Computed values

transition-state theory on optB88-vdW//r2SCAN+rVV10 predicts that MoF6 adsorbed on a full inhibitor layer of 3-hexyne (bound by hexyne → C6H9* + ½ H2; 3.4 per nm²) on clean W(110) surface (1.48 nm² cell, gas at 10 Pa) (remark: not checked against measurements; each molecule is taken to wait as the bound ion; the adsorbed precursor is ionized, so this holds only at about one per cell; with estimated vibrations) has a log10 of the equilibrium site occupancy (fraction of sites) by the intact molecule at 400 °C, neglecting reactions of -2.6.